Computed values

Task: estimate the r2SCAN+rVV10 result for indium(III) arsenide (Pa-3).
Answer: density 6.13 g/cm³, cohesive energy 3.11 eV/atom and states at Fermi level 0.005 per eV per atom
As measured, InAs (cubic, F-43m) has a density of 5.667 g/cm³ (300 K). As measured, InAs (zincblende, F-43m) has a cohesive energy of 600 kJ/mol (298 K, atomization enthalpy from thermochemical data).

Q: What does phonons alone in PBEsol, with the spins held in order, at 300 K give for MnCo3 (R-3m)?
A: The phonon-limited mean free path of electrons at 300 K is 9.6 nm and the phonon-limited resistivity at 300 K is 12.90 μΩ cm.

Q: What does r2SCAN+D4 give for Pt2ThS4 (I4_1/a)?
A: The net moment is 0.00 μB per atom.

Task: estimate the r²SCAN result for AlAsO4 (I41md).
Answer: density 5.12 g/cm³, energy above competing phases 22 meV/atom and cohesive energy 5.12 eV/atom
In experiments on AlAsO4 (alarsite, P3121), the density is 3.32 g/cm³.

Q: What does r²SCAN give for Ni2BeAl (Fm-3m)?
A: The density is 6.15 g/cm³, the energy above competing phases is 61 meV/atom, the cohesive energy is 4.68 eV/atom and the states at Fermi level is 0.51 per eV per atom.

Task: estimate the rev-vdW-DF2 result for PdBi2 (I4/mmm).
Answer: energy of formation -0.20 eV per atom

Q: What does r²SCAN give for Zr3B4S (P-6m2)?
A: The density is 6.02 g/cm³, the energy above competing phases is 30 meV/atom, the cohesive energy is 6.83 eV/atom and the states at Fermi level is 0.11 per eV per atom.

Task: estimate the r²SCAN result for PdCu3Be4 (I4/mmm).
Answer: shear modulus 72 GPa and Young's modulus 189 GPa

Task: estimate the r²SCAN result for the (21-30) surface of Zr2AlN (P6_3/mmc).
Answer: work function 3.09 eV

Task: estimate the r²SCAN result for CaHf3Pt3CuSn3Sb (R3m).
Answer: volume 21.5 Å³ per atom

Task: estimate the r²SCAN result for Ta3NbV6Ge2 (P3m1).
Answer: resistivity at 300 K of a square wire 8 nm wide in r2SCAN 90.4 μΩ cm

Q: What does r²SCAN give for Ca2Nd2O3N (R-3m)?
A: The volume is 15.2 Å³ per atom.